{"compound": "Au1 Sb1", "space_group": "#225", "method": "r2SCAN+rVV10", "E_f [eV per atom]": 0.0}